First-principles data

CoSi₂ (P6/mmm, hexagonal)
functional: revTPSS
computed band gap: 0.00 eV

Heusler Ni₂CuSn, at p = 4 GPa
functional: HSE06
computed band gap: 0.00 eV

Mn₆CoPtNi₄ (Amm2, orthorhombic)
functional: PBEsol
computed band gap: 0.00 eV

CuBSSe (Cc), -0.8% biaxial strain in the (100) plane
functional: PBEsol
computed band gap: 1.30 eV

ScAsSb (P4/nmm, tetragonal)
functional: TM
computed band gap: 0.00 eV

CuPN2 (I-42d), -1.6% uniaxial strain along [001]
functional: PBEsol
computed band gap: 1.70 eV

Co₂Pb₃ (P-4c2, tetragonal)
functional: PBEsol
computed band gap: 0.00 eV

C₂₄H₁₂Cl₄N₄O₂S₈ (P-1, triclinic), at p = 6 GPa
functional: r²SCAN+D3(BJ)
computed band gap: 0.00 eV

ZrB (Pnma, orthorhombic)
functional: LDA
computed band gap: 0.00 eV
expt.: ZrB (cubic, Fm-3m): band gap = 0 eV (a metal, no gap)

ScPb₂TaO₆ (I4/m, tetragonal)
functional: mTASK
computed band gap: 3.90 eV

C₄H₁₀N₂O₄ (P2₁/c, monoclinic)
functional: HSE06+D3(BJ)
computed band gap: 4.63 eV

ordered Rb₁.₅K₀.₅CaPb (Pm, monoclinic)
functional: HSE06
computed band gap: 0.00 eV